crystal  space group  case  theory  γ_surf [J/m²]
tetragonal TaCo2Al5 (001) surface  I4/mmm, no. 139  no spin  DFT-r2SCAN  2.17
orthorhombic BaMg10Al2 (011) surface  Fmmm, no. 69  -  DFT-r2SCAN  0.75
hexagonal Ti3C2P (0001) surface  P63/mmc, no. 194  -  DFT-r2SCAN  1.89
cubic ordered ZnTe0.75Se0.25 (331) surface  P-43m, no. 215  -  DFT-r2SCAN  0.44
HgCd2Te2Se  Cmc21  (110) surface  r²SCAN+rVV10  0.29
tetragonal Hf4C3N (001) surface  I4/mmm, no. 139  -  DFT-r2SCAN  1.82
monoclinic Ca5Au4 (110) surface  P21/c, no. 14  -  DFT-r2SCAN  0.72
Sc3GaO6  R-3  (0001) surface  DFT-r2SCAN  1.58
monoclinic ordered AgGaSe0.5S1.5 (101) surface  C2, no. 5  -  r²SCAN+rVV10  0.60
hexagonal RbZnP (11-23) surface  P63/mmc, no. 194  -  DFT-r2SCAN  0.44
orthorhombic CaMnO3 (210) surface  Pnma, no. 62  -  r²SCAN+U  1.60
tetragonal MgGa2Te4 (103) surface  I-4, no. 82  -  r²SCAN+rVV10  0.52